Computed values

D022 ZrAl3 was studied in PET-MAD-S 1.6 (machine-learned potential), where its lowest optical phonon at the zone centre (negative if imaginary) equals 120.2 cm⁻¹.
Bi2Sb4Se2Te7 in C2/m (+2.4% uniaxial strain along [010], other dimensions held) was studied in PBE+D3(BJ), where its theoretical band gap equals 0.00 eV.